scheelite-type calcium molybdate in I41/a, #88, +2% uniaxial strain along [001], other dimensions held by r2SCAN+rVV10 => E(ε) − E(0) 1.727 meV per atom, uniaxial stress (tension positive) 2.599 GPa
ZnAl2O4 spinel in Fd-3m, -2.25% uniaxial strain along [111], other dimensions held by r²SCAN => E(ε) − E(0) 6.258 meV per atom, uniaxial stress (tension positive) -9.565 GPa
indium tantalate in Cmmm, #65, +1.5% biaxial strain in the (001) plane by r²SCAN => E(ε) − E(0) 5.353 meV per atom, average in-plane stress (σ_xx + σ_yy)/2 (tensile > 0) 4.887 GPa
rhombohedral bismuth(III) selenide in R-3m, #166, +2.4% uniaxial strain along [11-20] by rVV10 => E(ε) − E(0) 2.973 meV per atom, uniaxial stress (tension positive) 1.315 GPa